[r²SCAN+rVV10] ordered AlSb0.5As0.5 (P-4m2), Bi substituting for Sb, ordered alloy: Bader charge of the Bi atom in charge state 0 = -1.76 e